crystal & space group & case & method & remark & result \\
\hline
hexagonal Rh$_2$FeCuO$_5$ & No. 187 & element: Fe & PBEsol+U+V (U and V by linear response) & - & highest PBEsol+U+V on-site magnetic moment 3.64 μB \\
orthorhombic MoGaNiO$_4$ & No. 74 & - & r2SCAN+U & - & atomic volume 10.9 Å³ per atom \\
orthorhombic Cr$_2$NaOF$_5$ & No. 26 & - & r2SCAN+U & - & ΔH$_f$ -2.84 eV per atom \\
cubic ZnCu$_{11}$Ti$_4$ & No. 221 & - & DFT (r2SCAN) & - & net magnetic moment μ 0.00 μB/atom \\
trigonal ScBeON & No. 156 & (01$\bar{1}$1) face & DFT (r2SCAN) & may be polar & γ$_{surf}$ 1.46 J/m^2 \\
monoclinic IrCr$_2$Se$_5$ & No. 15 & - & r2SCAN+rVV10 & - & net magnetic moment μ 0.63 μB/atom \\
AgRuTaO5 & P3 & - & DFT (r2SCAN) & - & ΔH$_f$ -1.76 eV per atom \\
orthorhombic CrTiAs & No. 62 & double counting: fixed, bands: pbesol, kelvin: 600 & PBEsol+DMFT at 600 K with a fixed double counting & - & proportion of states on the magnetic ions at the poorer edge of the DMFT band gap, defined as 0 if the gap is absent or set by a broad band 0.00 % \\